compound	case	theory	remark	min. Hf-N bond distance [Å]	longest Hf–N bond [Å]	min. Hf-C bond distance [Å]	longest Hf–C bond [Å]	Hf(adsorbate)-F(surface) bond distance [Å]	Δz above the uppermost heavy atom of the adsorbate-free surface [Å]
F/Si(100)-(2×1) (1 ML, one F per dimer atom)	Hf atom (in C9H17HfN2; bonded to 2 N and 5 C, and to F of the surface) of reacted HfCp(NMe2)3 (split into C9H17FHfN2 (with F from the slab, with no bond to the surface) and C2H6N (on Si)), areal coverage of 0.85 per square nanometer	r2SCAN+rVV10	other products may be lower	2.01	2.04	2.48	2.55	1.99	2.5